First-principles data

Crystal  System  Theory  Remark  ΔE_ads (negative means binding) [eV]
SF4 adsorbed on α-cristobalite SiO2(101) with 2.4 × 10¹⁴ OSiMe3 and 2.4 × 10¹⁴ OH per cm²  molecularly adsorbed at 0.61 per nm²  r2SCAN+rVV10  not checked against measurements; distant slab atoms move, so it may depend on the cell's size; one of several forms of this termination; at best metastable, as a reacted form is lower in r2SCAN+rVV10  -0.51
SiH3Cl adsorbed on OH-terminated amorphous HfO2 (6.7 OH nm⁻²)  molecularly adsorbed at 0.84 per nm²  r2SCAN+rVV10  not checked against measurements; one small patch, and a learned potential made the glass; at best metastable, as a reacted form is lower in r2SCAN+rVV10  -0.66